DFT results

Q: What does PET-OMat-S (machine-learned potential) give for Y substituting for Hf in HfZrZn4 in F-43m (1 in 4)?
A: The ΔE_sub is -0.02 eV.

Q: What does r²SCAN+D3(BJ) give for Ge_Sb (site 2 of 4) in In8PAs3Sb4 in Cm, #8 (1 in every 12 substituted) (remark: doubtful: it includes the strain energy of another functional's geometry)?
A: The ΔE_sub is 0.72 eV.

Task: estimate the r2SCAN result for C_N in α-lithium nitride (1 in every 8 substituted).
Answer: ΔE_sub 3.95 eV

Q: What does PBEsol give for Au substituting for Si in Mg2SiO4 in P-3m1 (1 in 6)?
A: The ΔE_sub is 10.70 eV.